PBE0@PBE predicts that triclinic GaAlIn2S6 [P1] has a calculated band-gap energy of 3.26 eV.

revPBE predicts that tetragonal SnCdN<sub>2</sub> [P-4m2] (remark: doubtful: it includes the strain energy of another functional's geometry) has a heat of formation of 0.39 eV atom⁻¹.